According to WC, zinc-blende cobalt mononitride (at 3 gigapascals) has a calculated electronic band gap of 0.00 eV.

At the hybrid DFT (HSE06) level, cubic ScYF₆ (space group Fm3̄m) shows a calculated electronic band gap of 9.38 eV.